Simulation summary

Calculations on the gas-phase dissociation MoHCl3 → MoHCl2 + Cl with B2GP-PLYP-D3(BJ)//ωB97X-D3(BJ) (remark: not checked against measurements) yield a 0 K bond dissociation energy of 3.96 eV.

With r2SCAN-D4//ωB97X-D3(BJ), we obtain for the gas-phase dissociation CoF2 → CoF + F (remark: not checked against measurements; a ground state's spin is unsure) a 0 K bond dissociation energy of 5.32 eV.

Calculations on the vapor-phase elimination of atomic F from InFBr<sub>2</sub> to give InBr<sub>2</sub> with B2GP-PLYP-D3(BJ)//ωB97X-D3(BJ) (remark: not checked against measurements) yield a 0 K bond dissociation energy of 4.38 eV.

Calculations on the vapor-phase elimination of atomic F from RuOF to give RuO with ωB97M-V//ωB97X-D3(BJ) (remark: not checked against measurements; a ground state's spin is unsure) yield a 0 K bond dissociation energy of 4.80 eV.

Calculations on the vapor-phase elimination of atomic Cl from Si(GeH<sub>3</sub>)Cl<sub>3</sub> to give Si(GeH<sub>3</sub>)Cl<sub>2</sub> with ωB97M-V//ωB97X-D3(BJ) (remark: not checked against measurements) yield a 0 K bond dissociation energy of 4.65 eV.

Calculations on the gas-phase dissociation InMe(NH2) → InMe + NH2 with B2GP-PLYP-D3(BJ)//ωB97X-D3(BJ) (remark: not checked against measurements) yield a 0 K bond dissociation energy of 1.58 eV.

Calculations on the gas-phase dissociation SiH2Et2 → SiHEt2 + H with CCSD(T)//ωB97X-D3(BJ) (remark: not checked against measurements) yield a 0 K bond dissociation energy of 3.97 eV.

Calculations on the gas-phase dissociation Co(CO)(NO)(PH3) → Co(CO)(PH3) + NO with PBE0-D3(BJ)//ωB97X-D3(BJ) (remark: not checked against measurements; the double hybrid and the other functionals disagree) yield a 0 K bond dissociation energy of 1.94 eV.

With PBE0-D3(BJ)//ωB97X-D3(BJ), we obtain for the vapor-phase elimination of atomic F from InF<sub>3</sub>(C<sub>2</sub>H<sub>4</sub>) to give InF<sub>2</sub>(C<sub>2</sub>H<sub>4</sub>) (remark: not checked against measurements) a 0 K bond dissociation energy of 4.49 eV.

Calculations on TiCl<sub>4</sub>(CO)(g) dissociating to TiCl<sub>4</sub>(g) and CO(g) with B2GP-PLYP-D3(BJ)//ωB97X-D3(BJ) (remark: not checked against measurements) yield a 0 K bond dissociation energy of 0.02 eV.

Calculations on the vapor-phase elimination of atomic O from ZrO(OH) to give Zr(OH) with r2SCAN-D4//ωB97X-D3(BJ) (remark: not checked against measurements) yield a 0 K bond dissociation energy of 7.94 eV.

Calculations on W(NH<sub>2</sub>)<sub>3</sub>(g) dissociating to W(NH<sub>2</sub>)<sub>2</sub>(g) and NH<sub>2</sub>(g) with ωB97M-V//ωB97X-D3(BJ) (remark: not checked against measurements; a ground state's spin is unsure) yield a 0 K bond dissociation energy of 4.18 eV.

Calculations on the gas-phase dissociation CF3OCF=CF2 → CF2OCFCF2 + F (parent molecule: perfluoro(methyl vinyl ether)) with PBE0-D3(BJ)//ωB97X-D3(BJ) (remark: not checked against measurements) yield a 0 K bond dissociation energy of 5.29 eV.

Calculations on Zn(NCO)<sub>2</sub>(g) dissociating to Zn(NCO)(g) and NCO(g) with PBE0-D3(BJ)//ωB97X-D3(BJ) (remark: not checked against measurements) yield a 0 K bond dissociation energy of 4.33 eV.

Calculations on the vapor-phase elimination of atomic Br from RuOBr<sub>4</sub> to give RuOBr<sub>3</sub> with B2GP-PLYP-D3(BJ)//ωB97X-D3(BJ) (remark: not checked against measurements) yield a 0 K bond dissociation energy of 1.56 eV.

Calculations on the vapor-phase elimination of atomic H from SiH<sub>2</sub>Br<sub>2</sub> to give SiHBr<sub>2</sub> with ωB97M-V//ωB97X-D3(BJ) (remark: not checked against measurements) yield a 0 K bond dissociation energy of 3.82 eV.

With PBE0-D3(BJ)//ωB97X-D3(BJ), we obtain for the gas-phase dissociation Ge2H4 → GeH2 + GeH2 (parent molecule: digermene) (remark: not checked against measurements) a 0 K bond dissociation energy of 1.95 eV.

With B2GP-PLYP-D3(BJ)//ωB97X-D3(BJ), we obtain for the gas-phase dissociation Ge(OH)(dmap) → Ge(dmap) + OH (dmap: 1-dimethylamino-2-propoxo) (remark: not checked against measurements) a 0 K bond dissociation energy of 4.40 eV.

With r2SCAN-D4//ωB97X-D3(BJ), we obtain for the vapor-phase elimination of atomic H from InH<sub>2</sub>I to give InHI (remark: not checked against measurements) a 0 K bond dissociation energy of 2.74 eV.

With r2SCAN-D4//ωB97X-D3(BJ), we obtain for the vapor-phase elimination of atomic F from C<sub>2</sub>F<sub>3</sub>Br to give CF<sub>2</sub>CBr (parent molecule: bromotrifluoroethylene) (remark: not checked against measurements) a 0 K bond dissociation energy of 4.87 eV.

With r2SCAN-D4//ωB97X-D3(BJ), we obtain for the unimolecular decomposition of AsBr3(g) to AsBr2(g) and Br(g) (remark: not checked against measurements) a 0 K bond dissociation energy of 2.59 eV.

With ωB97M-V//ωB97X-D3(BJ), we obtain for the gas-phase dissociation Te(iPr)F → TeF + iPr (remark: not checked against measurements) a 0 K bond dissociation energy of 2.13 eV.

Calculations on the vapor-phase elimination of atomic Br from HfClBr<sub>2</sub> to give HfClBr with ωB97M-V//ωB97X-D3(BJ) (remark: not checked against measurements; spin-contaminated) yield a 0 K bond dissociation energy of 4.27 eV.

Calculations on the gas-phase dissociation Fe(CO)3(CNMe) → Fe(CO)2(CNMe) + CO (CNMe: methyl isocyanide) with PBE0-D3(BJ)//ωB97X-D3(BJ) (remark: not checked against measurements; a ground state's spin is unsure) yield a 0 K bond dissociation energy of 1.44 eV.

With B2GP-PLYP-D3(BJ)//ωB97X-D3(BJ), we obtain for the gas-phase dissociation InMe2(CH2SiMe3) → InMe2 + CH2SiMe3 (remark: not checked against measurements) a 0 K bond dissociation energy of 2.78 eV.

With B2GP-PLYP-D3(BJ)//ωB97X-D3(BJ), we obtain for the gas-phase dissociation HONO → NO2 + H (parent molecule: nitrous acid) (remark: not checked against measurements) a 0 K bond dissociation energy of 3.08 eV.

Calculations on the gas-phase dissociation Zn(CH2tBu)Cl → ZnCl + CH2tBu with r2SCAN-D4//ωB97X-D3(BJ) (remark: not checked against measurements) yield a 0 K bond dissociation energy of 2.90 eV.

Calculations on the gas-phase dissociation SiH(OSiH3) → Si(OSiH3) + H with PBE0-D3(BJ)//ωB97X-D3(BJ) (remark: not checked against measurements) yield a 0 K bond dissociation energy of 2.98 eV.

Calculations on the gas-phase dissociation SrH2 → SrH + H with PBE0-D3(BJ)//ωB97X-D3(BJ) (remark: not checked against measurements) yield a 0 K bond dissociation energy of 2.26 eV.

With ωB97M-V//ωB97X-D3(BJ), we obtain for the gas-phase dissociation TaF3Cl → TaF3 + Cl (remark: not checked against measurements) a 0 K bond dissociation energy of 4.07 eV.

With ωB97M-V//ωB97X-D3(BJ), we obtain for the unimolecular decomposition of MoCl(CO)2(g) to Mo(CO)2(g) and Cl(g) (remark: not checked against measurements; a ground state's spin is unsure) a 0 K bond dissociation energy of 4.46 eV.

Calculations on CF<sub>2</sub>BrCF<sub>2</sub>Br(g) dissociating to CF<sub>2</sub>Br(g) + CF<sub>2</sub>Br(g) (parent molecule: 1,2-dibromotetrafluoroethane) with ωB97M-V//ωB97X-D3(BJ) (remark: not checked against measurements) yield a 0 K bond dissociation energy of 3.79 eV.